Crystal; System; Theory; Remark; Result
clean (111) surface of copper; "tetrakis(dimethylamido)zirconium adsorbed on a full inhibitor layer of acetylacetone (enol) (bound by Hacac → C5H7O2* + ½ H2; 2.7 per nm²), 1.48 nm² supercell, gas pressure 10 Pa"; transition-state theory on rev-vdW-DF2//r2SCAN+rVV10; "not checked against measurements; with estimated vibrations"; common logarithm of the fraction of sites occupied by the intact molecule at equilibrium at 250 °C, disregarding reactions -10.0
amorphous InGaZnO4 of low density (5.53 g/cm³); "O atom (bonded to 2 Ga and 1 Zn; 3.62 Å from the defect) at an O vacancy (charge +2; the missing O was bonded to 2 Ga and 2 Zn; nearest metals Zn at 2.1 Å, Ga at 2.3 Å, Ga at 2.4 Å, Zn at 2.4 Å and Ga at 2.9 Å)"; LAK on r2SCAN geometries; "such values missed their lab check; a learned potential made the glass"; ¹⁷O quadrupole coupling C_Q (eQV_zz/h) 4.42 MHz